First-principles data

LiCdPTe4 (I-4) by HSE06 -> theoretical minimum direct band gap 1.885 eV
Ca4BiSeSI (I-4m2) by PET-OMAD-S (machine-learned potential) -> compression modulus 42 GPa
AsTe2 (C2/m) by vdW-DF3-opt1 (remark: without LO-TO splitting) -> maximum zone-center phonon frequency (no LO-TO splitting) 190 cm-1
RhPdO2 delafossite, -1% uniaxial strain parallel to [11-20] by HSE06 (remark: without LO-TO splitting) -> maximum zone-center phonon frequency (no LO-TO splitting) 711 cm-1 [measured: unstrained RhPdO2 (delafossite, R-3m): highest zone-centre phonon = 664 cm⁻¹ (A1g, highest of Raman-active modes only, Raman scattering)]
Ba2Ca3Ge (R-3m) by AM05 (remark: doubtful: the average over energy may be far from the value at the Fermi level itself, and can even change the other way) -> electronic density of states near the Fermi level (within about 0.2 eV) 1.059 states/eV per atom
YAuF6 (R-3) by PBEsol (remark: doubtful) -> atomic volume 18.3 Å³/atom
MgBe2ZnS4 (P-42m) by B3PW91 -> theoretical minimum direct band gap 4.661 eV
TeO3 (tellurium(VI) oxide) (R-3c), biaxially strained by +1.6% in the (10-10) plane by PBEsol -> E_strain 4.896 meV/atom, average in-plane stress (tensile positive) 4.130 GPa
Sr2NaLaIr (P4/mmm) by AM05 -> atomic volume 39.3 Å³/atom
CuAgHgGeS4 (I-4) by HSE12s -> theoretical electronic band gap 1.34 eV
Pd3Ga2B (Pmm2) by HISS+SOC -> electronic density of states near the Fermi level (within about 0.2 eV) 0.253 states/eV per atom
In3Al3NP5 (P3m1), +1.5% uniaxial strain parallel to [1-100] by CHGNet 0.3.0 (machine-learned potential) -> atomic volume 21.6 Å³/atom
NaH3N3C3O3Cl (R3m), (0001) in-plane biaxial strain of -2.25%, no out-of-plane cell relaxation by r2SCAN -> average distance from each atom to its closest neighbor 1.274 Å, shortest bond length from N to its first coordination sphere 1.028 Å, d_max from N to its first coordination shell 1.028 Å
InAl3PAs3 (Pmm2), -3% uniaxial strain along [010] by AM05 -> theoretical minimum direct band gap 1.099 eV
YTaO4 (yttrium orthotantalate) (I4_1/amd) by PBEsol (remark: doubtful) -> hole eff. mass (directional harmonic avg.) 5.212 m₀
Hg2SnPbS2 (Pm) by PBEsol -> mass per unit volume 8.481 g/cm3, average distance from each atom to its closest neighbor 2.767 Å, mean interatomic distance between tin and its 6 nearest neighbouring atoms 2.884 Å, mean interatomic distance between lead and its 6 nearest neighbouring atoms 3.007 Å